Simulation summary

Compound & Space group & System & Functional & Remark & Result \\
\hline
ordered Hf$_{0.5}$Zr$_{0.5}$S$_2$ & - & free-standing 2D crystal & GLLB-SC & doubtful & effective mass of electrons 0.44 m0 \\
orthorhombic CdHgZnS$_3$ & Imm2, No. 44 & [001], [100] shear strain component = +6.75% & DFT (LDA) & - & average nearest-neighbor distance 2.408 Å; minimum distance from S to its nearest neighbors 2.312 Å; first-shell S bond distance (max.) 2.518 Å \\